First-principles data

[PBEsol+D3(BJ)+SOC] indium monoselenide (InSe), two-dimensional (2D) nanosheet: electron affinity = 3.73 eV
[PBE+SOC] ZnSnS2, two-dimensional (2D) nanosheet (remark: doubtful): electron affinity = 4.31 eV
[rev-vdW-DF2] ordered Sn0.5Ge0.5Se, two-dimensional (2D) nanosheet, uniaxially strained by -1% along a shortest lattice vector (remark: doubtful): electron affinity = 3.93 eV
[PBE0@PBE] ordered GaSe0.5S0.5, two-dimensional (2D) nanosheet: electron affinity = 3.08 eV
[DFT-HSE06] BiOBr, sheet: electron affinity = 4.50 eV
[HSEsol] CrMoO6, two-dimensional (2D) nanosheet (remark: doubtful): electron affinity = 7.43 eV
[DFT-PBEsol] molybdenum diselenide (MoSe2), two-dimensional (2D) nanosheet, uniaxial ΔL/L_0 = +2% along the in-plane direction orthogonal to a shortest lattice vector: electron affinity = 3.91 eV
[LAK] cobalt(II) chloride (CoCl2), two-dimensional (2D) nanosheet: electron affinity = 5.30 eV
[DFT-PBEsol] In2SbCl, two-dimensional (2D) nanosheet (remark: doubtful): electron affinity = 3.90 eV
[DFT-PBEsol] ZrSSe, two-dimensional (2D) nanosheet, lattice fixed to that of SnSSe: electron affinity = 5.33 eV
[DFT-PBEsol] HfS2, sheet: electron affinity = 5.20 eV
[revPBE+SOC] ordered W0.5Mo0.5S2, two-dimensional (2D) nanosheet, uniaxial ΔL/L_0 = -0.75% along the in-plane direction orthogonal to a shortest lattice vector: electron affinity = 4.05 eV
[MS2] WSSe, sheet, -0.75% biaxial strain in its plane (remark: doubtful): electron affinity = 3.98 eV
[DFT-PBE] BiInSb4Te9, two-dimensional (2D) nanosheet, both in-plane lattice constants changed by -1.6% (remark: doubtful): electron affinity = 4.26 eV
[rSCAN] ScFeCl6, two-dimensional (2D) nanosheet: electron affinity = 6.39 eV
[DFT-PBEsol] platinum disulfide (PtS2), two-dimensional (2D) nanosheet: electron affinity = 4.60 eV
[HSE06@PBE] Ga4Te2SeS, sheet, +1.2% biaxial strain in its plane (remark: doubtful): electron affinity = 3.67 eV
[DFT-HSE06] BiSbI6, sheet, -1% uniaxial strain along a shortest lattice vector: electron affinity = 3.92 eV
[DFT-r2SCAN] AlCl3, sheet: electron affinity = 1.93 eV
[DFT-PBEsol] ordered SnS1.5Se0.5, two-dimensional (2D) nanosheet (remark: doubtful): electron affinity = 5.19 eV
[PBE+D4] ordered In0.5Ga0.5S0.5Se0.5, two-dimensional (2D) nanosheet: electron affinity = 4.44 eV
[HSE06@PBE] BiSb3Se4Te2, two-dimensional (2D) nanosheet: electron affinity = 4.59 eV
[DFT (LDA)] Bi3SbTe6, two-dimensional (2D) nanosheet: electron affinity = 4.77 eV
[HSEsol] HfSnS2Se2, two-dimensional (2D) nanosheet, uniaxially strained by +1.5% along a shortest lattice vector (remark: doubtful): electron affinity = 6.16 eV